Simulation summary

Si0.5Ge0.5(100), with OH on each dimer's Si and H on its Ge, on alternate sides of the row, after replacing 3.3 OH per nm² by F, surface area of 1.23 nm² per cell; r²SCAN+rVV10 (remark: from a provisional projection; one random arrangement of the alloy); mean ICOHP before surface modification of the Si–Ge and Si–Si backbonds that stay unbroken (surface Si that binds 1 of the added F atoms): -5.37 eV; average ICOHP of intact back bonds to Ge and Si after modification, for surface Si bonded to 1 added F: -5.45 eV